Computed values

According to r2SCAN+U+rVV10, FePO$_{4}$ (iron(III) phosphate) (#2) has a shear modulus of 33 GPa and a Young's modulus of 79 GPa.

At the r²SCAN level, PbBe$_{3}$O$_{4}$ (#40) shows a density of 5.97 g/cm³, an energy above competing phases of 114 meV/atom and a cohesive energy of 5.61 eV/atom.

At the r²SCAN level, Sr$_{3}$Lu$_{2}$Si$_{3}$O$_{12}$(100) surface (#230) shows a surface energy of 1.61 J/m2.

At the r2SCAN+D4 level, TaSe2 (R-3m) shows a bulk modulus of 38 GPa. Experiment gives TaSe2 (phase not stated) a bulk modulus of 44 GPa.

At the r²SCAN level, Hf$_{35}$TlSn$_{3}$GeC$_{28}$Sb$_{10}$ (#143) shows a shear modulus of 52 GPa and a Young's modulus of 127 GPa.

At the r²SCAN level, CaHf$_{2}$ZrN$_{4}$ (#166) shows a bulk modulus of 221 GPa.

According to r²SCAN, CdSeS (#31) has a volume of 23.6 Å³/atom.

At the r²SCAN level, AcRhSi$_{3}$(001) surface (#12) (another cut) shows a surface energy of 1.21 J/m2.